DFT results

Crystal; Case; Functional; Remark; Adsorption energy (negative if bound) [eV]
benzotriazole adsorbed on α-cristobalite SiO2(101) with 2.4 OSiMe3 and 2.4 OH per nm²; molecular adsorbate, areal density 0.61 nm⁻²; HSE06-D3//r2SCAN+rVV10; "not checked against measurements; distant slab atoms move, so it may depend on the cell's size; one of several forms of this termination"; -1.04
TiCl4 adsorbed on amorphous HfO2 with 6.7 OH per nm²; coverage 0.84 per nm², intact; RPA+rSE@PBEsol//r2SCAN+rVV10; "not checked against measurements; one small patch, and a learned potential made the glass; a bond of the surface opens"; -2.21